Computed values

| Formula | Space group | Method | Energy of mixing ΔE_mix (reference states: BaTiO3 and BaZrO3, both in space group Pm-3m) [meV per atom] |
|---|---|---|---|
| Ba2 O6 Ti1 Zr1 | P4/mmm, tetragonal | PBEsol | 9.139 |